First-principles data

* BaTaRuAs2 in I-4m2, Ge substituting for As, 1 in 10: HSE06 density of states within about 0.4 eV of the Fermi energy 0.337 states/eV per atom
* Ti5Hf2C2N5 in P-1, neutral N vacancy (next to 3 Hf and 3 Ti), 28-atom cell: r2SCAN density of states within about 0.4 eV of the Fermi energy 0.336 states/eV per atom
* Al4 Co2 Cu1 Ni1 in Amm2, No. 38: HSEsol density of states within about 0.4 eV of the Fermi energy 0.288 states/eV per atom
* C5 Mo1 Si2 Ta2 in P3m1, No. 156, neutral antisite tantalum on the molybdenum sublattice (TaMo), 40-atom cell: WC density of states within about 0.4 eV of the Fermi energy 0.411 states/eV per atom
* Lu5 O1 Sn3 in Fmmm, No. 69: HSE03 density of states within about 0.4 eV of the Fermi energy 0.498 states/eV per atom
* As5 In8 N3 in I-4m2, No. 119: optB88-vdW density of states within about 0.4 eV of the Fermi energy 0.239 states/eV per atom
* Cu2 La2 O5 in Pbam, No. 55, lutetium substitutional on lanthanum (LuLa), 1 in 8: r2SCAN density of states within about 0.4 eV of the Fermi energy 0.250 states/eV per atom
* Al1 Ga3 Li4 Pt4 Ti4 in I4mm, No. 107: r2SCAN density of states within about 0.4 eV of the Fermi energy 0.424 states/eV per atom
* Heusler ZrRu<sub>2</sub>Sn, neutral tin vacancy defect (VSn), 32-atom cell: PBEsol density of states within about 0.4 eV of the Fermi energy 0.650 states/eV per atom
* infinite-layer SrCuO<sub>2</sub>: LDA density of states within about 0.4 eV of the Fermi energy 0.229 states/eV per atom
* Co4 Fe3 Ni1 Pt2 in P4mm, No. 99: r2SCAN density of states within about 0.4 eV of the Fermi energy 0.554 states/eV per atom, spin polarisation near the Fermi level -55.80 %, largest single-site spin moment (m<sub>max</sub>) 3.121 μB
* Zr8Ga4CN3 in P-3m1, neutral N vacancy (site 1 of 2), 48-atom cell: r2SCAN density of states within about 0.4 eV of the Fermi energy 0.393 states/eV per atom
* Au1 Pd14 Zr1 in P4/mmm, No. 123, neutral palladium vacancy defect (VPd) (site 3 of 5), 32-atom cell: TM density of states within about 0.4 eV of the Fermi energy 1.233 states/eV per atom
* Sc4O in C2/c, Mo substituting for Sc (14-fold site), 1 in 24: r2SCAN density of states within about 0.4 eV of the Fermi energy 0.740 states/eV per atom, spin polarisation near the Fermi level -25.07 %, cell spin magnetic moment 12.28 μB, largest single-site spin moment (m<sub>max</sub>) 0.511 μB
* modified-fluorite ruthenium(IV) oxide, tungsten substitutional on ruthenium (WRu), 1 in 8: PBEsol density of states within about 0.4 eV of the Fermi energy 0.592 states/eV per atom
* Pd2 W1 in I4/mmm, No. 139: LAK density of states within about 0.4 eV of the Fermi energy 0.669 states/eV per atom
* Al4 Ge2 Y3 in P31m, No. 157, gallium substitutional on germanium (GaGe), 1 in 6: vdW-DF2 density of states within about 0.4 eV of the Fermi energy 0.445 states/eV per atom
* BaPtZn in P63/mmc, neutral Zn vacancy, 24-atom cell: r²SCAN+SOC (remark: doubtful) density of states within about 0.4 eV of the Fermi energy 0.402 states/eV per atom
* C15 NbCr2 in Fd-3m, Cd substituting for Nb, 1 in 8: HSEsol density of states within about 0.4 eV of the Fermi energy 0.523 states/eV per atom
* Cu1 Hf1 Rh2 in P4/mmm, No. 123, neutral oxygen interstitial (O<sub>i</sub>), 32-atom cell: rMS-RPBEl density of states within about 0.4 eV of the Fermi energy 0.737 states/eV per atom
* silver indium diselenide in R-3m, No. 166: rMS-RPBEl density of states within about 0.4 eV of the Fermi energy 0.336 states/eV per atom
* Ga1 Rh2 Ta1 in P4/mmm, No. 123, neutral rhodium vacancy defect (VRh), 32-atom cell: PBEsol density of states within about 0.4 eV of the Fermi energy 0.510 states/eV per atom
* 1T-vanadium disulfide: rVV10 density of states within about 0.4 eV of the Fermi energy 0.619 states/eV per atom, spin polarisation near the Fermi level 12.40 %, largest single-site spin moment (m<sub>max</sub>) 0.594 μB
* Hf1 Mo1 Sb1 in I4/mmm, No. 139: HSE06 density of states within about 0.4 eV of the Fermi energy 0.186 states/eV per atom